formula & case & theory & remark & Ga 2p3/2 binding energy (referenced to the vacuum level of the adsorbate-free surface, calibrated to one measured line) [eV] \\
\hline
clean surface of InGaZnO$_4$ in the amorphous phase & surface Ga atom (bonded to 3 O, and to C of the adsorbate; 0.8 Å below the adsorbate-free surface's top heavy atom) beside the adsorbed product of the step AlMe2* → AlMe* + Me* (earlier: AlMe3 monomer dissociates at its bond to Me), coverage 0.86 per nm² & PBEsol ΔSCF on r2SCAN+rVV10 geometries & its lab check passed, but had no case like this; one small patch, and a learned potential made the glass; its calibration, in a metal, may not carry over; the product may have lower forms & 1122.91 \\